DFT results

RhPt<sub>5</sub> [Cmmm] (-3% equibiaxial strain in (010)) was studied in MACE-MPA-0 (machine-learned potential), where its lowest ω<sub>opt</sub>(Γ) (< 0 if imaginary) equals 85.68 cm⁻¹.
Within EAM (force field), ZrTiPd [P4/nmm] (+0.8% biaxial strain in the (001) plane) (remark: doubtful: it relaxed to a cell whose proportions differ from the given one's by over 8%) is found to have a lowest ω<sub>opt</sub>(Γ) (< 0 if imaginary) of 88.07 cm⁻¹.
Within PBEsol, CoB [Pnma] (-1.5% equibiaxial strain in (010)) is found to have a lowest ω<sub>opt</sub>(Γ) (< 0 if imaginary) of 209.9 cm⁻¹.
Within r²SCAN, KLu<sub>2</sub>NbO<sub>6</sub> [C2/m] is found to have a lowest ω<sub>opt</sub>(Γ) (< 0 if imaginary) of 54.57 cm⁻¹, a one-third of the trace of the high-frequency dielectric tensor of 3.924 and a polarization-averaged long-wavelength refractive index of 1.981.
NiCuPb<sub>2</sub> [P-3m1] (lattice fixed to that of NiCuSb<sub>2</sub>) was studied in PBEsol, where its lowest ω<sub>opt</sub>(Γ) (< 0 if imaginary) equals 105.3 cm⁻¹.
Ba2LaRuO6 [R-3] (-0.75% biaxial strain in the (0001) plane) was studied in SevenNet-0 (machine-learned potential) (remark: not the ground state), where its lowest ω<sub>opt</sub>(Γ) (< 0 if imaginary) equals -35.82 cm⁻¹.
AcGaF6 [R-3m] (at 16 GPa) was studied in PBEsol, where its lowest ω<sub>opt</sub>(Γ) (< 0 if imaginary) equals -124.6 cm⁻¹.
Within PET-OMat-S (machine-learned potential), CoBi<sub>2</sub>O<sub>6</sub> [P-31m] is found to have a lowest ω<sub>opt</sub>(Γ) (< 0 if imaginary) of 43.07 cm⁻¹.